Compound & Case & Theory & Remark & Result \\
\hline
Si(110) with adsorbed H covering the rest of the surface & band of the bend of SiH bonded to three Si (8 modes per cell) beside the reacting site before the step SnCl4(g) → SnCl3* + Cl* (at two bonded surface atoms (bare Si and bare Si)), slab model with a cell area of 1.3 nm² & DFT-PBEsol & not checked against measurements & IIR per cell (E ⊥ surface) 3.4 km/mol \\
one calcium atom on an unsupported InSe monolayer with one selenium vacancy on the upper side & - & r2SCAN+rVV10 & not checked against measurements; from below, a trap on the path costs more to leave; leaving the opening costs more & penetration barrier from above, relative to the landing site 1.24 eV; crossing barrier from the lower face to the upper face, with the landed adatom as initial state 1.61 eV \\